{"compound": "bcc Fe", "space_group": "Im-3m", "system": "(110) surface, 11.8 Å film", "measured": "Fe (α (bcc), Im-3m): mean surface energy 2.2 J/m²", "method": "r2SCAN", "surface formation energy [J/m²]": 2.54}
{"compound": "Cs2MnBr6", "space_group": "Fm-3m, cubic", "system": "(110) surface plane, 11.2 Å thin film", "method": "BLYP", "remark": "doubtful: it includes the strain energy of another functional's geometry", "surface formation energy [J/m²]": 0.10}
{"compound": "V9Cu", "space_group": "Cmmm, orthorhombic", "system": "(010) surface plane, 4.0 Å thin film", "method": "PBEsol", "surface formation energy [J/m²]": 2.56}
{"compound": "LaYInGa", "space_group": "F-43m, cubic", "system": "(110) surface plane, 5.3 Å thin film", "method": "r2SCAN+SOC", "surface formation energy [J/m²]": 0.89}
{"compound": "Mg3HfNi4", "space_group": "P4/mmm, tetragonal", "system": "(110) surface plane, 4.3 Å thin film", "method": "HISS", "remark": "doubtful: it includes the strain energy of another functional's geometry", "surface formation energy [J/m²]": 1.33}
{"compound": "Mg2Rh3In", "space_group": "Cmmm, orthorhombic", "system": "(010) surface plane, 13.2 Å thin film", "method": "HSE06", "remark": "doubtful: it includes the strain energy of another functional's geometry", "surface formation energy [J/m²]": 1.79}
{"compound": "In2TeS4", "space_group": "I4/m, tetragonal", "system": "(100) surface plane, 10.9 Å thin film", "method": "PBEsol", "surface formation energy [J/m²]": 0.28}
{"compound": "KClF2", "space_group": "R-3m, rhombohedral", "system": "(11-20) surface plane, 6.5 Å thin film", "method": "r2SCAN", "surface formation energy [J/m²]": 0.19}
{"compound": "NH4At", "space_group": "P-43m, cubic", "system": "(110) surface plane, 6.2 Å thin film", "method": "PET-MAD-S 1.6 (machine-learned potential)", "surface formation energy [J/m²]": 0.13}
{"compound": "BaLaNO", "space_group": "R3m, rhombohedral", "system": "(11-20) surface plane, 7.5 Å thin film", "method": "PBEsol+D3", "remark": "doubtful: it includes the strain energy of another functional's geometry", "surface formation energy [J/m²]": 0.97}
{"compound": "Ga5Al7", "space_group": "C2/m", "system": "(100) surface, 13.1 Å film", "method": "r2SCAN+D4+SOC", "remark": "doubtful: it includes the strain energy of another functional's geometry", "surface formation energy [J/m²]": 0.85}
{"compound": "Ti3V2N4", "space_group": "C2/m, monoclinic", "system": "(001) surface plane, 6.2 Å thin film", "method": "HSE06", "remark": "doubtful: it includes the strain energy of another functional's geometry", "surface formation energy [J/m²]": 2.48}
{"compound": "CrMn2Ga", "space_group": "P4/mmm, tetragonal", "system": "(110) surface plane, 4.0 Å thin film", "method": "r2SCAN", "surface formation energy [J/m²]": 1.99}
{"compound": "Pt3In", "space_group": "P63/mmc, hexagonal", "system": "(0001) surface plane, 11.5 Å thin film", "method": "LDA", "remark": "doubtful: it includes the strain energy of another functional's geometry", "surface formation energy [J/m²]": 1.76}
{"compound": "Ti2ZnGe3", "space_group": "Amm2, orthorhombic", "system": "(110) surface plane, 7.7 Å thin film", "method": "PET-OMat-S (machine-learned potential)", "surface formation energy [J/m²]": 1.15}
{"compound": "Sc4NS", "space_group": "C2/m, monoclinic", "system": "(010) surface plane, 10.0 Å thin film", "method": "BEEF-vdW", "remark": "doubtful: it includes the strain energy of another functional's geometry", "surface formation energy [J/m²]": 1.45}